Crystal	Symmetry	Theory	Remark	Energy of mixing from V7Ir and V7Pd in the Im-3m structure [meV/atom]
V14PdIr	Pm-3m	DFT (LDA)	doubtful: it includes the strain energy of another functional's geometry	-3.082